Compound  Symmetry  Case  Functional  Result
dicalcium magnesium disilicate  #113  (100) surface plane, O-terminated, with Ca beneath, from the bulk band edges  r²SCAN  EA 2.45 eV
Mg₂GeSiN₄  #31  V_Ge  r2SCAN with HSE06 band edges  number of unpaired electrons (q = +4) 0.00; number of unpaired electrons (q = +3) 1; number of unpaired electrons (q = +2) 0.00; number of unpaired electrons (q = +1) 1; number of unpaired electrons (q = 0) 0.00; number of unpaired electrons (q = -1) 3
Y₃Pt₂Si₂  #63  (021) surface plane, terminated by a half layer of Pt, with Y beneath  r²SCAN  electron work function 2.99 eV
Hg₂CdZnS₄  #121  neutral V_Hg, in the mercury-rich limit  r²SCAN  energy of formation 2.49 eV